First-principles data

With optB88-vdW//r2SCAN+rVV10, we obtain for Mo(CO)6 adsorbed on a full inhibitor layer of 1-hexyne (bound by BuCCH → C6H9* + ½ H2; 5.6 per nm²) on bare (100) face of TiN (lateral cell area: 1.78 nm²) (remark: not checked against measurements; its electronic state is in doubt) an E_ads of the molecule (negative = bound) of -0.45 eV. With r2SCAN+rVV10, we obtain for MoCl5 adsorbed on a full inhibitor layer of CF3C2H4SH (bound by CF3C2H4SH → C3H4SF3* + ½ H2; 6.1 per nm²) on clean W(110) (lateral cell area: 1.48 nm²) (remark: not checked against measurements) an E_ads of the molecule (negative = bound) of -0.39 eV. Calculations on bis(ethylbenzene)molybdenum adsorbed on a-HfO2 with an OH site density of 6.7 sites/nm² (lateral cell area: 1.19 nm²) with ωB97M-V//r2SCAN+rVV10 (remark: not checked against measurements; crowded by its periodic images; one patch of a glass that a learned potential made) yield an E_ads of the molecule (negative = bound) of -1.54 eV. Calculations on tris(methylcyclopentadienyl)yttrium adsorbed on a full inhibitor layer of (dimethylamino)trimethylsilane (bound by SiMe3(NMe2) + H* → SiC3H9* + C2H7N; 2.8 per nm²), less one molecule per cell, on a-SiO2 with an OH site density of 4.1 sites/nm² (lateral cell area: 1.45 nm²) with ωB97M-V//r2SCAN+rVV10 (remark: not checked against measurements; one patch of a glass that a learned potential made; the slab has a lower form) yield an E_ads of the molecule (negative = bound) of -1.08 eV. Calculations on TiBr4 adsorbed on a full inhibitor layer of aniline (bound by aniline → C6H6N* + ½ H2; 1.9 per nm²) on bare Ru(0001) (1.57 nm² cell) with rev-vdW-DF2//r2SCAN+rVV10 (remark: not checked against measurements) yield an E_ads of the molecule (negative = bound) of -1.29 eV. With rev-vdW-DF2//r2SCAN+rVV10, we obtain for tetrakis(dimethylamido)hafnium adsorbed on a full inhibitor layer of isopropanol (bound by iPrOH → C3H7O* + ½ H2; 3.4 per nm²), less one molecule per cell, on clean Cu(111) (lateral cell area: 1.48 nm²) (remark: not checked against measurements) an E_ads of the molecule (negative = bound) of -0.77 eV. Calculations on tricarbonyl(trimethylenemethane)ruthenium adsorbed on a full inhibitor layer of butylphosphonic acid (bound by BuPO3H2 + OH* → PC4H10O3* + H2O; 4.7 per nm²), less one molecule per cell, on amorphous Ta2O5 with 4.7 OH per nm² (1.27 nm² cell) with ωB97M-V//r2SCAN+rVV10 (remark: not checked against measurements; one patch of a glass that a learned potential made; the reference layer relaxed to a lower form; the slab has a lower form) yield an E_ads of the molecule (negative = bound) of -0.74 eV. Calculations on MoCl5 adsorbed on a full inhibitor layer of hexanethiol (bound by HexSH → C6H13S* + ½ H2; 5.9 per nm²), less one molecule per cell, on clean Mo(110) (lateral cell area: 1.54 nm²) with r2SCAN+rVV10 (remark: not checked against measurements; it binds more strongly between the inhibitors; the adsorbed precursor is ionized, so this holds only at about one per cell; the reference layer relaxed to a lower form) yield an E_ads of the molecule (negative = bound) of -1.80 eV. Calculations on (dimethylamino)trimethylsilane adsorbed on bare Ta(110) (1.23 nm² cell) with RPBE//r2SCAN+rVV10 (remark: not checked against measurements) yield an E_ads of the molecule (negative = bound) of 0.39 eV. Calculations on MoCl5 adsorbed on a full inhibitor layer of butanethiol (bound by BuSH → C4H9S* + H*; 3.6 per nm²), less one molecule per cell, on bare CoSi2(111) slab with a Si-Co-Si top trilayer (lateral cell area: 1.10 nm²) with optB88-vdW//r2SCAN+rVV10 (remark: not checked against measurements) yield an E_ads of the molecule (negative = bound) of -2.16 eV. With HSE06-D3(BJ)//r2SCAN+rVV10, we obtain for bis(ethylbenzene)molybdenum adsorbed on 4H-SiC(0001), with one H on each top Si atom (0.98 nm² cell) (remark: not checked against measurements; a structure isn't fully relaxed; crowded by its periodic images; on the hexagonally stacked one of this polytype's two terraces) an E_ads of the molecule (negative = bound) of -0.94 eV. With r2SCAN+rVV10, we obtain for tetrakis(dimethylamido)hafnium adsorbed on a full inhibitor layer of aniline (bound by aniline + OH* → C6H6N* + H2O; 3.8 per nm²) on disordered RuO2 adlayer on Ru(0001) with surface OH coverage of 3.8 per nm² (model of native RuOx on Ru) (lateral cell area: 1.57 nm²) (remark: not checked against measurements; one patch of a glass that a learned potential made) an E_ads of the molecule (negative = bound) of -0.69 eV. Calculations on bis(ethylcyclopentadienyl)ruthenium adsorbed on a full inhibitor layer of pinacolborane (bound by HBpin + H* → BC6H12O2* + H2; 1.7 per nm²) on NH2/NH-terminated amorphous Si3N4 (4.3 NH2/nm², 4.3 NH/nm²) (lateral cell area: 1.16 nm²) with optB88-vdW//r2SCAN+rVV10 (remark: not checked against measurements; one patch of a glass that a learned potential made; the slab has a lower form) yield an E_ads of the molecule (negative = bound) of -0.98 eV. Calculations on dicarbonyl(cyclopentadienyl)cobalt adsorbed on clean Co(0001) (lateral cell area: 0.84 nm²) with r2SCAN+rVV10 yield an E_ads of the molecule (negative = bound) of -2.72 eV. Calculations on bis(ethylcyclopentadienyl)ruthenium adsorbed on a full inhibitor layer of aniline (bound by aniline → C6H6N* + ½ H2; 3.0 per nm²) on bare Rh(111) (0.99 nm² cell) with r2SCAN+rVV10 (remark: not checked against measurements; crowded by its periodic images; r2SCAN+rVV10's magnetism here may be an artefact) yield an E_ads of the molecule (negative = bound) of -1.17 eV. With HSE06-D3(BJ)//r2SCAN+rVV10, we obtain for bis(cyclopentadienyl)ruthenium adsorbed on ZnO(0001) (wurtzite, hydroxylated, bridging OH 5.6/nm²) (lateral cell area: 1.08 nm²) (remark: not checked against measurements; the polar slab has an unscreened field) an E_ads of the molecule (negative = bound) of -0.83 eV.